{"compound": "CdZn5SSe5", "space_group": "P3m1, trigonal", "method": "HLE17", "calculated band gap [eV]": 2.17}
{"compound": "ordered Rb0.5K0.5P3", "space_group": "P4/nbm, tetragonal", "method": "r²SCAN", "calculated band gap [eV]": 1.51}
{"compound": "In3LaAs2", "space_group": "P-3m1", "system": "on the lattice of Li3LaAs2", "method": "WC", "calculated band gap [eV]": 0.00}
{"compound": "In3ScO6", "space_group": "R-3", "system": "on the lattice of Y3ScO6", "method": "DD-r²SCANH", "calculated band gap [eV]": 3.36}
{"compound": "C12H12S4", "space_group": "P21/c, monoclinic", "method": "rVV10", "calculated band gap [eV]": 1.31}
{"compound": "LaCoPb", "space_group": "P4/nmm, tetragonal", "method": "DFT-LDA", "calculated band gap [eV]": 0.00}
{"compound": "Ti6In2C", "space_group": "Fm-3m, cubic", "method": "LAK", "calculated band gap [eV]": 0.00}
{"compound": "Fe8Pt6CoPd", "space_group": "P-1", "system": "at 15 GPa", "method": "HSE", "calculated band gap [eV]": 0.00}